When ordered InSe₀.₅S₀.₅ in P6₃mc, #186 is calculated with HSE06@PBE, the calculated VBM–CBM gap is 1.2 eV.
We ran BLYP on Al₂GaO₆Sc in R3, #146 and found that its electron effective mass m* is 0.55 m0.
We ran DFT-r2SCAN on the AgAu₂Pt₃ (100) surface in C2, #5 (thickness t = 4.6 Å) and found that its γ_surf is 1.2 J/m².
We ran DFT-r2SCAN on As substituting for Te (site 2 of 3) in Bi2Sb2Se3Te3 in R3m (1 in 12) (remark: doubtful: it includes the strain energy of another functional's geometry) and found that its energy of substitution is 1.0 eV.
When the ordered Ge₀.₅Si₀.₅O₂ (110) surface in I4₁md, #109 (thickness t = 6.5 Å) is calculated with DFT-PBEsol, the calculated VBM–CBM gap is 3.0 eV.
We ran DFT-PBE on the Br₄KSc (010) surface in Cmmm, #65 (thickness t = 10.6 Å) and found that its mean NN distance is 2.765 angstrom, its slab thickness between the outermost nuclei is 9.335 angstrom and its min. internuclear distance is 2.622 angstrom.
We ran r2SCAN+D3(BJ)-ATM on Nb substituting for Ta in TiTaCN in R3m (1 in 7) and found that its energy of substitution is 0.0 eV.
We ran DFT-PBE on neutral Se on the Te site (SeTe) (site 2 of 3) in a sheet of ordered Sb₂Se₀.₅Te₂.₅ (20 atoms per supercell) and found that its thickness excluding van der Waals radii is 7.407 angstrom, its avg. 1NN radial relaxation around the defect (+ outward, − inward) is -0.025 angstrom and its maximum host-atom displacement Δr_max is 0.059 angstrom.
We ran DFT-PBEsol on ordered Hf₀.₂₅Ti₀.₇₅O₂ in P2, #3 and found that its lattice parameter a is 4.639 angstrom, its lattice parameter b is 5.550 angstrom, its unit-cell edge length c is 4.960 angstrom and its lattice angle β of the conventional cell is 90.95 °.
When HfMoN₂ in P6̄m2, #187 is calculated with PET-OMat-S (machine-learned potential), the ΔHf is -0.9 eV atom⁻¹.
We ran DFT-PBE on ordered Sn₀.₂₅Ge₀.₅Si₀.₂₅O₂ in Pmmm, #47 and found that its lattice parameter a is 2.944 angstrom, its lattice parameter b is 6.368 angstrom, its unit-cell edge length c is 6.431 angstrom, its calculated density is 5.787 g/cc, its mean NN distance is 1.891 angstrom and its avg. distance from Ge to its 6 NNs is 1.929 angstrom.
When Bi incorporated on the Sn sublattice (BiSn) (site 1 of 2) in GeHfO₈Sn₂ in Cmm2, #35 (site fraction 1/4) is calculated with PW91 (remark: doubtful), the total magnetic moment per cell is 0.169 μ_B and the maximum local spin moment is 0.031 μ_B.
We ran DFT-r2SCAN on In5Al2GaP3Sb5 in Pm and found that its calculated density is 4.977 g/cc, its mean NN distance is 2.575 angstrom, its lattice parameter a is 7.536 angstrom, its lattice parameter b is 4.354 angstrom, its unit-cell edge length c is 14.44 angstrom and its lattice angle β of the conventional cell is 99.84 °.
We ran PET-OMat-S (machine-learned potential) on Ag₃CuHf₂Sc₂ in I4mm, #107 and found that its ΔHf is -0.1 eV atom⁻¹.
When a neutral vacancy on the Zr sublattice (VZr) in ordered SrHf₀.₅Zr₀.₅O₃ in Pmna, #53 (40 atoms per supercell) is calculated with DFT-PBEsol, the avg. 1NN radial relaxation around the defect (+ outward, − inward) is 0.064 angstrom and the maximum host-atom displacement Δr_max is 0.296 angstrom.
When SrLaGaO4 in Imm2 (under -1.5% of biaxial strain in the (100) plane) is calculated with DFT-PBEsol, the calculated maximum gap around the Fermi energy is 3.251 eV and the calculated HOMO-LUMO energy gap ΔEHL is 3.251 eV.